Calculations on layered hexagonal (held flat) Al0.67Sc0.33N with Ga on 16.7% of the cation sites (clamped to the wurtzite phase's (0001) plane at -3% biaxial strain, one quasi-random Al24Sc16Ga8N48 cell) with r²SCAN+rVV10 yield an effective coordination number of N of 3.1 and a mean interatomic distance from N to its bonded neighbors of 1.835 Å.
With ωB97X-D3(BJ), we obtain for the gas-phase reaction CH3C(O)OH + Si(NH2)4 → NH3 + Si(NH2)3(OC(O)(CH3)) (second reactant: a molecular model of an amino group; surface modeled: silicon nitride) a reacting H-O bond length in reactant 1 of 0.97 Å, a Mayer bond order of the reacting H-O bond in the first reactant of 0.95, a d(Si–N) of the reacting bond in the second reactant of 1.72 Å, a Mayer bond order of the second reactant's reacting silicon–nitrogen bond of 1.18 and a Hirshfeld charge of the silicon atom in the second reactant of 0.46 e.
Calculations on a Zn atom (bonded to 4 O; to 5 O without the defect; 2.75 Å from the defect) at interstitial H (charge +1; as a hydroxyl; nearest metals Zn at 2.3 Å, Zn at 2.4 Å, Zn at 2.8 Å, In at 2.9 Å and Zn at 2.9 Å) in amorphous In-Ga-Zn-O (In:Ga:Zn = 4:2:3) with r2SCAN (remark: such values missed their lab check; a learned potential made the glass) yield an electric quadrupole interaction constant C_Q(⁶⁷Zn) of -22.4 MHz and an EFG asymmetry parameter η of 0.82.
Calculations on an O atom (bonded to 2 In and 1 Ga; 3.74 Å from the defect) at interstitial H (charge +1; as a hydroxyl; nearest metals Ga at 2.4 Å, In at 2.5 Å, Ga at 2.7 Å, Ga at 2.8 Å and In at 3.2 Å) in amorphous In-Ga-Zn oxide (In:Ga:Zn = 2:2:1) with r2SCAN (remark: not checked against measurements; a learned potential made the glass; without the cell's charged background, about 0.2 eV higher per unit of positive charge; with the core hole its sign may differ) yield an initial-state O 1s core-level binding energy shift relative to the O average in the defect-free film of 0.34 eV and an initial-state O 1s core-level shift (CLS) from the same atom's binding energy in the pristine structure of 0.06 eV.